| crystal | space group | case | method | remark | result |
|---|---|---|---|---|---|
| ScSCl | Pmmn | two-dimensional structure, 2 layers | TPSS | - | conduction band minimum below the vacuum level 4.56 eV |
| RuCu₈ | C2/m | - | PBEsol+DMFT | - | largest local d moment surviving at long times in the paramagnet 0.410 Bohr magnetons; largest equal-time local magnetic moment of any d shell 1.482 Bohr magnetons; mass enhancement m*/m 1.211 |
| Nb5Pd4Au | P4/mmm | (110) surface, 5.9 Å film | HISS | doubtful: it includes the strain energy of another functional's geometry | specific surface energy 2.25 J m⁻² |
| InTaO4 | C2/m | (001) surface, 6.6 Å film | N12 | - | calculated energy band gap 2.20 eV |
| U₂N₂Te | I4/mmm | (101) surface, 7.3 Å film | DFT (r2SCAN) | - | specific surface energy 1.03 J m⁻² |
| MgNi₄Zn | F4̄3m | Ga_Zn, 1 in 4 | DFT (r2SCAN) | - | electronic density of states near the Fermi level (within about 0.4 eV) 0.915 states/eV per atom |
| Cu₅Al₂ | R3̄m | - | r2SCAN+rVV10 | - | electronic density of states near the Fermi level (within about 0.2 eV) 0.266 states/eV per atom |
| RhAsS | P2₁3 | (001) surface, 14.4 Å film | sX-LDA | doubtful: it includes the strain energy of another functional's geometry | specific surface energy 1.40 J m⁻² |
| Cd₂OSe | Pnma | (100) surface, 9.0 Å film | r2SCAN+D4 | - | conduction band minimum below the vacuum level 4.63 eV |
| L21 ZrFe₂Si | - | - | hybrid DFT (HSE06) | - | calculated width of the largest electronic gap close to EF 2.106 eV; calculated ε(lowest unoccupied) − ε(highest occupied) 2.106 eV |
| MoReS₄ | Cm | - | r2SCAN+rVV10+SOC | doubtful: it includes the strain energy of another functional's geometry | ΔHf -0.77 eV per atom |
| PdNiGe₂ | P2₁/m | (010) surface, 7.0 Å film | hybrid DFT (HSE06) | - | electronic density of states near the Fermi level (within about 0.2 eV) 0.298 states/eV per atom |
| GdRuO₄ | P2₁/c | (001) surface, 3.6 Å film | DFT (PBEsol) | not the ground state | E_vac − E_VBM 4.62 eV |
| Ti₃RuPd₄ | P4/mmm | (110) surface, 6.7 Å film | hybrid DFT (HSE06) | doubtful: it includes the strain energy of another functional's geometry | specific surface energy 1.92 J m⁻² |
| Mg₂CdHgTe₄ | P3m1 | (112̄0) surface, 11.4 Å film | hybrid DFT (HSE06) | - | conduction band minimum below the vacuum level 3.67 eV |
| Rb₂CdF₂Cl₂ | I4/mmm | - | HISS | - | calculated energy band gap 6.08 eV |